amorphous oxide with a metal composition of In:Ga:Zn = 1:2:1, H atom (of a hydroxyl; nearest O at 0.987 and 1.69 Å; its O has Ga at 1.87 Å (which has 4 O), Zn at 1.98 Å (4 O)) at interstitial H (charge +1; as a hydroxyl; nearest metals Zn at 2.4 Å, Ga at 2.4 Å, In at 2.4 Å, Ga at 2.8 Å and In at 2.8 Å)
functional: r2SCAN
remark: such values missed their lab check, which had only other elements; a learned potential made the glass
²H quadrupole coupling constant C_Q: 0.219 MHz
EFG asymmetry parameter η: 0.12

Mo/o-Hf0.5Zr0.5O2/Mo stack in short circuit ((001)-oriented Pca2_1 film, (110)-oriented metal), 8 cation planes thick, ordered alloy, bcc Mo strained to fit the film, abrupt single-domain model, polarization counted from cubic fluorite, with 1/2 O added and 1/2 H added for each outermost cation at its top interface
functional: LDA on r²SCAN+rVV10 geometries
remark: not checked against measurements
difference in average electron barrier height of the two interfaces (polarization up minus down): -0.05 eV
[E(P↑) − E(P↓)]/A: -0.07 J m⁻²